Calculations on SbAlI6 [C2/m] with r2SCAN+D3(BJ) yield a conduction-band effective mass of 1.04 m₀.
With rSCAN, we obtain for CuRbGe2 [P4_2/mmc] a conduction-band effective mass of 0.20 m₀.
Calculations on HfCe2O6 [P-3m1] (under uniaxial strain of -3% in the [0001] direction, other dimensions fixed) with LAK (remark: doubtful) yield a conduction-band effective mass of 4.36 m₀.
With vdW-DF-cx, we obtain for C3H9In [P4_2/n] (P = 4.5 GPa) a conduction-band effective mass of 0.80 m₀.
Calculations on Ba2PbZr3O9 [C2] with DFT (r2SCAN) yield a conduction-band effective mass of 0.67 m₀.
With DFT (PBEsol), we obtain for SnAl4Sb2Se [I-42m] (keeping the Ga4SnSb2Se lattice) (remark: doubtful) a conduction-band effective mass of 0.13 m₀.
With PBEsol+D3(BJ), we obtain for C16H10ZnN4O2 [P-1] (P = 1 GPa) (remark: doubtful) a conduction-band effective mass of 6.71 m₀.
With DFT (PBEsol), we obtain for Sr5N2Se2 [C2/m] (+3% (001) biaxial strain) a conduction-band effective mass of 0.22 m₀.
With HSE06+D3(BJ), we obtain for C14H12O8S4 [P-1] (P = 3 GPa) (remark: doubtful) a conduction-band effective mass of 3.40 m₀.
Calculations on Mg2Hg3Te5 [I-4m2] (+1.6% biaxial strain in the (001) plane) with DFT (PBEsol) (remark: doubtful: the gap is so narrow that the bands may be inverted) yield a conduction-band effective mass of 0.03 m₀.
With PBEsol+D3, we obtain for PF3 [Ama2] (-0.75% (100) biaxial strain) a conduction-band effective mass of 1.71 m₀.
When GaCuS2 (I-42d) is measured, the electron mass is 0.13 m_e (phase-shift-difference). With DFT (LDA), we obtain for chalcopyrite GaCuS2 a conduction-band effective mass of 0.12 m₀.
Calculations on COS [R3m] (+2% (10-10) biaxial strain, out-of-plane dimension fixed) with DFT (LDA) yield a conduction-band effective mass of 1.32 m₀.
Calculations on Al5PAs3Sb [C222] (C2 ordering, 40% unlike pairs) with mBJ yield a conduction-band effective mass of 0.33 m₀.
With mTASK, we obtain for Cd6S2SeTe3 [Cm] (-1% (001) biaxial strain) a conduction-band effective mass of 0.17 m₀.
With DFT (r2SCAN), we obtain for SrNa4As2 [R-3m] a conduction-band effective mass of 0.12 m₀.
Calculations on C4H9P7 [P2_1/m] with r2SCAN+D3(BJ) yield a conduction-band effective mass of 1.16 m₀.
Calculations on As4Se2S3 [C2/c] (-1.2% axial strain in the [100] direction) with rev-vdW-DF2 yield a conduction-band effective mass of 0.54 m₀.
Calculations on C8H12N4 [P-1] (+2.4% axial strain in the [001] direction) with vdW-DF-cx (remark: doubtful) yield a conduction-band effective mass of 5.28 m₀.
Calculations on Sc4Y3GdO12 [Pm] with hybrid DFT (HSE06) yield a conduction-band effective mass of 1.86 m₀.
Calculations on B3 BeTe with LDA+SOC yield a conduction-band effective mass of 0.35 m₀.
With r2SCAN+rVV10, we obtain for C18H4I4N4S4 [P-1] (P = 2 GPa) (remark: doubtful) a conduction-band effective mass of 1.08 m₀.
Calculations on GeO2 [P2_1/c] with hybrid DFT (HSE06) yield a conduction-band effective mass of 0.41 m₀.
Calculations on HBr phase III (+1.2% (001) biaxial strain) with r2SCAN+D3(BJ) yield a conduction-band effective mass of 0.39 m₀.